First-principles data

GGA-PBEsol predicts that NbInO2S2 (P21) ((001) biaxial strain, ε = +1.6%) has a longest distance from S to its first shell of neighbours of 3.230 Å and a strain normal to the (001) plane of -0.805 %.
PBE+D3(BJ) predicts that ordered Sb2S1.5Te1.5 (C2/m) ([001] axis strained uniaxially by +1.2%) has a longest distance from S to its first shell of neighbours of 3.110 Å and a mean transverse strain of -0.362 %.
PBE+D3(BJ) predicts that Sn3ZrS8 (C2/m) ([010] axis strained uniaxially by +0.5%) has a longest distance from S to its first shell of neighbours of 2.624 Å and a mean transverse strain of -0.132 %.
PBE+D3(BJ) predicts that ordered In2S1.5Te1.5 (Cm) ((100) biaxial strain, ε = -3%) has a longest distance from S to its first shell of neighbours of 2.668 Å and a strain normal to the (100) plane of 2.826 %.